First-principles data

Task: estimate the PBEsol result for Al3PAsBi in Imm2, No. 44.
Answer: enthalpy of formation -0.23 eV/atom

Q: What does r²SCAN give for HfY2GeO7 in Cm, No. 8?
A: The enthalpy of formation is -3.21 eV/atom.